Calculated properties

PBEsol gives KSbTe2 [P4mm] (remark: without LO-TO splitting) a highest Γ-point phonon frequency of 205 cm⁻¹.